DFT results

| compound | symmetry | case | method | avg. NN distance r_NN [Å] | distance between the top and bottom atomic planes of the slab [Å] | shortest interatomic contact [Å] |
|---|---|---|---|---|---|---|
| ordered In0.2Al0.8P(11-20) surface | R3m | 3.9 Å thin film | PBEsol | 2.317 | 2.716 | 2.292 |